Calculated properties

ordered Mg0.5Zn0.5Se [P-4m2, #115], substitutional tungsten impurity at the magnesium site, ordered alloy, at the chemical-potential limit that minimizes the defect formation energy, μ_W = 0 eV and μ_Mg = -2.03 eV referenced to the elements by r2SCAN+rVV10 with HSE06 band edges (remark: not checked against measurements) -> formation energy with Fermi level at valence band top (charge +2) 0.32 eV, formation energy with Fermi level at valence band top (charge +1) 1.86 eV, formation energy with Fermi level at valence band top (charge -1) 6.94 eV, formation energy with Fermi level at valence band top (charge -2) 10.17 eV, formation energy with Fermi level in mid gap 3.26 eV
initially bare monoclinic ZrO2(-111), after adsorbing 10.5 HBr per nm², reaction HBr(g) → HBr(surface, split or whole), 1.33 nm² cell by RPBE//r2SCAN+rVV10 (remark: not checked against measurements; a rebuilt layer, which a real surface needn't reach) -> mean reaction energy (from zero up to this coverage) -0.27 eV, mean reaction energy (from 6.8 per nm² up to this coverage) 0.23 eV
Ni2Al3 [P-3m1, #164], freestanding 1.11 nm thick membrane with (10-10) surface orientation, made, 10-layer slab, Al-terminated on both sides by PBEsol on rescaled r2SCAN geometries (remark: not checked against measurements) -> excess energy over the bulk crystal (0 K, surplus atoms referred to Al metal) 0.246 eV/atom, excess energy per nominal surface area (0 K, surplus atoms referred to Al metal) 1.62 J/m²
bare wurtzite ZnO(10-10), N atom (in C2H6N; bonded to 2 C, and to 2 Zn of the surface) of the adsorbed product of the step Zr(NMe2)4 → Zr(NMe2)3* + NMe2*, coverage 0.75 per nm² by PBEsol ΔSCF on r2SCAN+rVV10 geometries (remark: not checked against measurements; the product may have lower forms) -> core-level N 1s binding-energy shift (relative to N bonded to 2 C and Zr in gaseous Zr(NMe2)4) 0.34 eV
bixbyite In2O3 [Ia-3, #206], substitutional strontium impurity at the indium site, substitutional site 8a, coordination number 6 with O ligands, mean bond length at the site 2.18 Å by DFT-HSE06 -> distance from the Sr atom to its nearest neighbour, O (charge +1) 2.39 Å, displacement of the Sr atom from the lattice site (charge +1) 0.02 Å, distance from the Sr atom to its nearest neighbour, O (charge -1) 2.41 Å, displacement of the Sr atom from the lattice site (charge -1) 0.00 Å
gas-phase reaction CoCp2 + Si(OCH3)(OSiH3)3 → Co(CH3O)Cp + Si(OSiH3)3(cyclo[CHCHCHCHCH]), second reactant: a molecular model of a methoxy group; surface modeled: silica by r2SCAN-D4//ωB97X-D3(BJ) (remark: not checked against measurements; the saddle lies below the separated products; another of the model's groups binds in the highest saddle, which may lie too low) -> activation enthalpy at 298 K (from separated reactants, quartet path) 157.6 kJ/mol
GaN(0001):Cl (3 Cl per 4 top Ga), etch step *GaCl2 + HCl(g) → *GaCl2-Cl + H (on 1 N), where Cl is shared with Ga and Ga (HCl splitting its H-Cl bond), 1.05 nm² surface cell by ωB97M-V//r2SCAN+rVV10 (remark: not checked against measurements; a higher saddle may lie on the way; a lower path may exist; the polar slab has an unscreened field; the saddle covers only a later part of the step; the saddle covers only part of the step) -> reverse barrier 1.15 eV
alpha-Al2O3 [R-3c, #167], substitutional gallium impurity at the aluminum site adjacent to a substitutional nitrogen impurity at the oxygen site, charge state +4, C1 symmetry by HSE06 at r2SCAN's lattice -> mean distance from N to 2 O neighbours (for the defect's N) 1.354 Å
Al3Ti [I4/mmm], free-standing 0.91 nm thick (112) film, D022 structure, 4 atomic layers, 300 K, current along [1-10] by PBEsol on rescaled r2SCAN geometries (remark: not checked against measurements; functionals differ widely on its moments) -> ballistic conductance per width (Fermi level shifted by -0.2 eV) 6.41 G₀/nm, ballistic conductance per width (Fermi level shifted by -0.1 eV) 5.41 G₀/nm, ballistic conductance per width (Fermi level shifted by +0.1 eV) 4.15 G₀/nm, ballistic conductance per width (Fermi level shifted by +0.2 eV) 4.49 G₀/nm
2H-WSe2, substitutional niobium impurity at the tungsten site adjacent to a hydrogen interstitial defect, 2H polytype, at the measured lattice, charge 0, C2v symmetry, local vibrational mode: the highest of 4 by DFT-HSE06 -> harmonic wavenumber 1412 cm-1
a-InGaZnO4 (low density, 4.75 g/cc), H on metal at an O vacancy holding one H (charge -1; with two electrons trapped on metals) by DFT-r2SCAN (remark: such values missed their lab check, which had only other elements; a learned potential made the glass; most sites may ionize in a larger cell; some sites aren't minima in HSE06; some sites include a lasting rearrangement of the glass; most sites are probably less stable than at charge +1) -> size of the quadrupole coupling C_Q of ²H (mean over 26 sites) 0.070 MHz, size of the quadrupole coupling C_Q of ²H (lowest of 26 sites) 0.045 MHz, size of the quadrupole coupling C_Q of ²H (highest of 26 sites) 0.098 MHz, scatter (1σ) of the size of the quadrupole coupling C_Q of ²H (over 26 sites) 0.013 MHz, size of the quadrupole coupling C_Q of ²H (mean over the 6 sites where it's bonded to 1 Ga) 0.073 MHz
intermediate in aqueous H2F3⁻ cleavage of the Si-N bond of Si(OH)2F-NHSiH3, a Si3N4 cluster model, 3 further explicit waters, etchant at 1 mol/L, associative path; at this point: adduct by B3LYP-D4/C-PCM -> Si-N distance (bond to the leaving group) 1.966 Å
clean (110) facet of RuO2, ordered monolayer of the thiol C4H10S (R-SH → RS* + H*, R = butyl, H* on a surface anion), packing density 5.1 molecules/nm², 2 per supercell by optB88-vdW on rev-vdW-DF2 geometries (remark: not checked against measurements; r2SCAN+rVV10's magnetism here may be an artefact; without spin, though the layer may be magnetic) -> reaction energy per molecule (from the uncoated surface and the gas, negative if favourable) -2.26 eV
Nb [Im-3m], randomly placed interstitial F atoms, 6.0 per 100 lattice sites, atoms at rest, averaged over directions by PBEsol + Kubo-Greenwood (remark: not checked against measurements) -> residual resistivity 33.7 μΩ cm, residual resistivity per defect concentration 5.6 μΩ cm per % of sites
AlMe2(OiPr) adsorbed on bare GaAs(110), molecular adsorption, coverage 0.74 nm⁻² by r2SCAN+rVV10 (remark: this method missed its lab check; counts from the monomer, though the vapour can be largely dimers) -> adsorption energy (negative if bound) -1.80 eV
magnesium and tin co-doped AlN, hexagonal BN-like polymorph with planarity enforced, 25% and 25% of cation sites respectively, 0 GPa, Al24Mg12Sn12N48 quasirandom supercell, single configuration by r2SCAN+rVV10 -> mean Bader charge of Al 2.51 e, mean Bader charge of Mg 1.71 e, mean Bader charge of Sn 2.12 e, mean Bader charge of N -2.21 e